Calculated properties

Within LAK on r2SCAN geometries, an O atom (neighbours Ga at 1.85 Å (which has 3 O), Ga at 1.92 Å (4 O), Ga at 1.94 Å (4 O); 2.56 Å from the defect) at an O vacancy (charge +1; the missing O was bonded to 1 Ga and 2 Zn; nearest metals Zn at 1.6 Å, Ga at 1.8 Å, Zn at 2.4 Å, Ga at 3.2 Å and Zn at 3.4 Å) in non-crystalline Ga-Zn oxide of metal composition Ga:Zn = 1:2 (remark: not checked against measurements; a learned potential made the glass; this form is never the stable one in HSE06) is found to have an isotropic hyperfine interaction constant of the ¹⁷O nucleus of -50.3 MHz, a smallest-magnitude ¹⁷O A-tensor principal component of -39.3 MHz, an oxygen-17 principal hyperfine parameter A of intermediate magnitude of -39.7 MHz and a ¹⁷O HFC tensor principal value of greatest magnitude of -71.8 MHz. Within rev-vdW-DF2, the band of the Si-Cl stretch of Cl bonded to Si (one mode per cell) at the reacting site after the step SiH2Cl2(g) → SiH2Cl* + Cl* (at neighbouring atoms of two dimers in one row (bare Ge and bare Ge)) on otherwise H-covered Si(001)-2×1 (2.4 nm² cell) (remark: the product may have lower forms) is found to have an average interatomic distance in the bonds that stretch of 2.067 Å. Sn–N bond cleavage in Sn(OH)3-NHSn(OH)3 (a cluster model of an oxidized tin nitride surface) by HCl in aqueous solution (route starting with metal binding of the new group, in 1 M pre-associated etchant with 3 extra explicit solvent waters) was studied in ωB97M-V/C-PCM//B3LYP-D4 (remark: this method missed its lab check; the change with temperature is unreliable; the metal has fewer neighbors than in many solids, so may react far more easily than its film; the metal may hold too few waters; ωB97M-V's barriers on metals are below measured ones; forms with a further bridge, which can be much lower, were left out), where its log10 of the Eyring rate constant per bond (s⁻¹) at 80 °C and 1 M preassociated etchant equals 4.9. polar orthorhombic (Pca21) Hf0.5Zr0.5O2 with Ge on 6.25% of the cation sites ((001) film at -3% biaxial strain, one quasi-random Hf15Zr15Ge2O64 cell) was studied in r2SCAN+rVV10, where its average Bader charge of Ge equals 2.50 e, its average Bader charge of Hf equals 2.72 e, its average Bader charge of Zr equals 2.69 e and its average Bader charge of O equals -1.35 e. An In atom (bonded to 6 O; 3.26 Å from the defect) at interstitial H (charge +1; as a hydroxyl; nearest metals In at 2.4 Å, Zn at 2.5 Å, In at 2.6 Å, Zn at 2.9 Å and In at 3.2 Å) in amorphous In-Zn oxide (In:Zn = 5:1) was studied in LAK on r2SCAN geometries (remark: such values missed their lab check, which had only other elements; a learned potential made the glass), where its QCC C_Q for In-115 equals -180 MHz. Within r2SCAN+rVV10, a pseudomorphic silver film two atomic layers thick on (110)-oriented tungsten (remark: the added element's arrangement is assumed) is found to have a work function of 4.32 eV. The reaction O-H* + SiMe2(tBu)(NMe2) → O-SiMe2(tBu)* + HNMe2 (SiMe2(tBu)(NMe2) = (tert-butyl)(dimethylamino)dimethylsilane) on OH-terminated amorphous HfO2 (6.7 OH nm⁻²) (surface cell area 1.19 nm²) was studied in optB88-vdW//r2SCAN+rVV10 (remark: not checked against measurements; one patch of a glass that a learned potential made), where its E(adsorbed products) − E(separated reactants) equals -1.50 eV, its net reaction energy with reactants and products at infinite separation equals -1.03 eV and its desorption energy of the gaseous by-product equals 0.47 eV. A substitutional vanadium impurity at the Ga site in beta-Ga2O3 (space group C2/m, No. 12) (Wyckoff position 4i, 6-fold coordinated by O, average bond length 2.00 Å) was studied in DD-RSH-CAM (remark: less sure for a partly filled d or f shell; the host's gap may be too wide; this method missed its lab check), where its (2+/+) thermodynamic transition level above the valence band edge equals 1.31 eV, its (2+/+) thermodynamic transition level below the conduction band edge equals 4.43 eV, its (+/0) thermodynamic transition level above the valence band edge equals 2.79 eV and its (+/0) thermodynamic transition level below the conduction band edge equals 2.95 eV. Ca3Hf2O7 (Ruddlesden-Popper) ((001) film at -2% biaxial strain, space group Cmc21, the ideal Ruddlesden-Popper cell's axes a ≤ b) was studied in DFT-LDA (remark: the same calculation in r2SCAN+rVV10 missed its lab check; r2SCAN+rVV10 missed a lab check of how strain shifts anatase's soft mode), where its soft-mode wavenumber along a equals 88 cm⁻¹, its soft-mode frequency along the b axis equals 88 cm⁻¹, its soft phonon frequency for polarization along c equals 75 cm⁻¹, its soft-mode fraction of the ionic dielectric constant along a equals 0.17, its relative contribution of the soft mode to the lattice dielectric constant along b equals 0.17 and its proportion of the ionic dielectric response along c arising from the soft phonon equals 0.29. Within PBEsol ΔSCF on r2SCAN+rVV10 geometries, an O atom (bonded to H and C) of intact adsorbed acetic acid on bare α-Al2O3(0001) (coverage 0.73 per nm²) (remark: not checked against measurements; at best metastable, as a reacted form is lower; less sure, as electrons probably drifted into a level that the hole pulls down) is found to have an O 1s core-electron binding energy shift (ΔCEBE) relative to the O with bonded neighbours H and C in AcOH vapour of 0.71 eV. Within rev-vdW-DF2, AlMe2Cl on the clean (100) surface of copper (molecularly adsorbed at 0.99 per nm²) is found to have a d_min(Cl_ads-Cu_surf) of 2.37 Å. the dissociation of adsorbed BF3 into adsorbed BF2 and F on Ru(0001) was studied in optB88-vdW//rev-vdW-DF2 (remark: the same calculation in rev-vdW-DF2 missed its lab check), where its activation energy (E_a) relative to the adsorbed reactant state equals 0.70 eV and its apparent activation energy relative to the gas-phase reactant equals 0.44 eV. polar orthorhombic (Pca21) HfO2 with Ba on 6.25% of the cation sites and Mo on 6.25% of the cation sites (stress-free, one quasi-random Hf28Ba2Mo2O64 cell, single domain, axis 1 the long one and 3 along the polarization as counted from fluorite) was studied in DFT (PBEsol) (remark: not checked against measurements), where its film piezoelectric modulus d33,f under substrate clamping, along c equals -6.25 pm/V. the fifth intermediate in the aqueous cleavage of the Si-N bond of Si(NH2)2F-NHSiH3 (a cluster model of silicon nitride) by H2O2 (keeping its O-O bond) (3 further explicit waters, etchant at 1 mol/L, associative path; at this point: adduct) was studied in ωB97M-V/SMD//B3LYP-D4, where its Wiberg bond index of the Si–N bond to the leaving group equals 0.65, its intrinsic atomic orbital (IAO) charge on the Si center equals 1.79 e and its charge of the departing N atom in the intrinsic atomic orbital basis equals -1.20 e. SiBrI(ads) on Si-terminated TiSi2(111), C54 phase was studied in rev-vdW-DF2 (remark: this method missed its lab check; some starts fell apart, so it may be short-lived), where its ΔE_f [HBr(g)/SiH4(g)/HI(g)/H2(g) reference] equals -2.28 eV. Within DFT (PBEsol), the jump of one host Ta atom into a neighboring Ta vacancy in Ta2Si (space group I4/mcm) (2.94 Å jump with fractional vector -0.17, 0.17, 0.5) (remark: not checked against measurements) is found to have an energy barrier E_b of 2.97 eV. A surface Si atom (bonded to 3 O, and to C of the adsorbate; 2.2 Å below the adsorbate-free surface's top heavy atom) beside reacted hexafluorobutadiene (turned into C5H3F6 (with CH3 from the slab, on Si)) on α-cristobalite SiO2(101) surface with 4.9 Si-CH3 groups per nm² (θ = 0.61 nm⁻²) was studied in r2SCAN ΔSCF on r2SCAN+rVV10 geometries (remark: its lab check passed, but had no case like this; other products may be lower), where its Si 2p3/2 BE (vs. E_vac of the adsorbate-free surface, one-point calibration to experiment) equals 107.42 eV, its Si 2p3/2 chemical shift referenced to the substrate's own Si 2p3/2 line equals -0.05 eV, its Si 2p3/2 BE shift from the substrate line (initial-state part only) equals 0.19 eV and its final-state relaxation term in BE(Si 2p3/2) − BE(substrate Si 2p3/2) equals -0.24 eV. Within DD-PBE0, nitrogen substituting for oxygen in amorphous indium gallium zinc oxide (In:Ga:Zn = 1:1:4) (O site initially coordinated by four Zn (1.99, 2.03, 2.04, 2.09 Å), Fermi level at the CBM, chemical potentials from ½N2 and ½O2) (remark: a learned potential made the glass; not checked against measurements, and a related check on crystals missed; one site in one model) is found to have a formation energy of the defect in the +1 charge state of 6.00 eV and a formation energy of the defect in the -1 charge state of 3.22 eV. Within ωB97M-V//ωB97X-D3(BJ), gaseous Ti(NH2)2⁻ (doublet, anion of: diamidotitanium) is found to have a quartet–doublet electronic energy gap (E_Q − E_D) of 0.49 eV. Within r2SCAN-D4/SMD//B3LYP-D4 with no outer waters, the aqueous conversion of [Ce(HO2)(OH)(H2O)5]⁺ (distorted dodecahedral, doublet, ligand bound by 1 O and 1 OH, protonated at coordinated O) to [Ce(HO2)(OH)(H2O)3]⁺ (trigonal prismatic, doublet, ligand bound by 1 O and 1 OH, protonated at coordinated O) (balanced by liquid water; ligand, in any protonation state: peroxide) (remark: not checked against measurements; Ce's f orbital was held fixed, which can move it by several kJ/mol) is found to have a ΔG°(25 °C) of 4.8 kJ/mol. the reaction MoH2(cyclo[CCHCHCHCH])(Cp)* → MoH2(Cp)* + cyclo[CCHCHCHCH]* on Si-terminated Mo3Si(110) was studied in RPBE//rev-vdW-DF2 (remark: this method puts whole depositions too far uphill), where its ΔE of reaction with adsorbates at infinite separation equals -0.03 eV. interstitial Cl in amorphous InGaZnO4 of low density (5.53 g/cm³) (at a site where it rests at charge -1 as a chloride ion, with Cl bonded to Zn at 2.24 Å, Zn at 2.36 Å, Fermi level at the conduction band minimum, against ½Cl2) was studied in HSE06 hybrid DFT (remark: a learned potential made the glass; not checked against measurements; one site in one model), where its formation energy of the defect in the -1 charge state equals -1.27 eV. An O atom (bonded to 3 In and 1 Zn; 3.61 Å from the defect) at an O vacancy (charge 0; the missing O was bonded to 1 In and 3 Zn; nearest metals In at 1.2 Å, Zn at 2.0 Å, Zn at 2.4 Å, Zn at 2.8 Å and Zn at 3.3 Å) in a-InGaZnO (In:Ga:Zn = 3:1:1) was studied in r2SCAN meta-GGA (remark: such values missed their lab check; a learned potential made the glass), where its ¹⁷O quadrupolar coupling constant C_Q equals 2.70 MHz and its asymmetry η_Q of the quadrupole coupling tensor equals 0.45. Within harmonic transition-state theory on optB88-vdW//rev-vdW-DF2, the surface reaction MoHOF3* + H* ⟶ MoOF3* + H2* on the Mo(110) slab (remark: the same calculation in rev-vdW-DF2 missed its lab check on barriers; only an estimate, as no saddle converged) is found to have a log10 k_fwd (s⁻¹ per site, unit coverages) at 200 °C of 4.6, a log10 k_fwd (s⁻¹ per site, unit coverages) at 300 °C of 6.2, a log10 k_fwd (s⁻¹ per site, unit coverages) at 400 °C of 7.4 and a log10 of the reverse rate constant in s⁻¹ at 300 °C, per site at unit coverages of 8.0.